{"compound": "K3O6SbSr2", "space_group": "C2/m", "method": "DFT (r2SCAN)", "oxygen 2p occupation number per atom": 5.2, "barycentre of the filled part of the O 2p band referenced to the valence band edge E_v [eV]": -1.13}
{"compound": "Ce2NpN4", "space_group": "Pbam", "method": "DFT (r2SCAN)", "cerium 5d occupation number per atom": 1.5, "normalized first moment of the occupied Ce 5d projected density of states about E_F [eV]": -3.43, "cerium 4f occupation number per atom": 1.0, "normalized first moment of the occupied Ce 4f projected density of states about E_F [eV]": -0.98, "neptunium 6d occupation number per atom": 1.8, "normalized first moment of the occupied Np 6d projected density of states about E_F [eV]": -3.84}
{"compound": "GaGe2Sr", "space_group": "P-3m1", "method": "DFT (r2SCAN)", "gallium 4s occupation number per atom": 1.1, "normalized first moment of the occupied Ga 4s projected density of states about E_F [eV]": -7.09, "gallium 4p occupation number per atom": 1.9, "normalized first moment of the occupied Ga 4p projected density of states about E_F [eV]": -4.48, "germanium 4s occupation number per atom": 1.4, "normalized first moment of the occupied Ge 4s projected density of states about E_F [eV]": -8.75}
{"compound": "YbAg2", "space_group": "I4/mmm", "method": "DFT (r2SCAN)", "ytterbium 5d occupation number per atom": 2.1, "normalized first moment of the occupied Yb 5d projected density of states about E_F [eV]": -2.45, "ytterbium 4f occupation number per atom": 13.7, "normalized first moment of the occupied Yb 4f projected density of states about E_F [eV]": -0.42, "silver 4d occupation number per atom": 9.8, "normalized first moment of the occupied Ag 4d projected density of states about E_F [eV]": -4.99}
{"compound": "NTi2Zn", "space_group": "R-3m", "method": "DFT (r2SCAN)", "titanium 3d occupation number per atom": 2.8, "normalized first moment of the occupied Ti 3d projected density of states about E_F [eV]": -2.43, "zinc 3d occupation number per atom": 9.9, "normalized first moment of the occupied Zn 3d projected density of states about E_F [eV]": -7.12, "nitrogen 2p occupation number per atom": 4.1, "normalized first moment of the occupied N 2p projected density of states about E_F [eV]": -5.62}
{"compound": "AlNiYb", "space_group": "P-62m", "method": "DFT (r2SCAN)", "aluminum 3p occupation number per atom": 2.1, "normalized first moment of the occupied Al 3p projected density of states about E_F [eV]": -2.77}
{"compound": "Au2Hg2InLa3Pd", "space_group": "Amm2", "method": "DFT (r2SCAN)", "gold 5d occupation number per atom": 9.5, "normalized first moment of the occupied Au 5d projected density of states about E_F [eV]": -5.05, "mercury 5d occupation number per atom": 9.9, "normalized first moment of the occupied Hg 5d projected density of states about E_F [eV]": -7.59, "indium 5s occupation number per atom": 1.3, "normalized first moment of the occupied In 5s projected density of states about E_F [eV]": -5.55}
{"compound": "ScCrMn", "space_group": "I212121", "method": "DFT (r2SCAN)", "scandium 3d occupation number per atom": 1.9, "normalized first moment of the occupied Sc 3d projected density of states about E_F [eV]": -1.46, "chromium 3d occupation number per atom": 5.0, "normalized first moment of the occupied Cr 3d projected density of states about E_F [eV]": -2.11, "manganese 3d occupation number per atom": 5.6, "normalized first moment of the occupied Mn 3d projected density of states about E_F [eV]": -3.20}